Computed values

Calculations on theta-Al2Cu (I4/mcm) with DFT-HSE06 yield a DOS within ~0.4 eV of E_F of 0.292 states/eV per atom. Calculations on substitutional Cu on the Mn site in MnFe2Pd4Ni5 (P4/mmm, No. 123) (sublattice concentration 1/4) with DFT-r2SCAN yield a DOS within ~0.4 eV of E_F of 0.631 states/eV per atom, a spin polarization near the Fermi level of -51.83 %, a total magnetization of the cell of 55.59 μB and a largest on-site spin moment of 3.642 μB.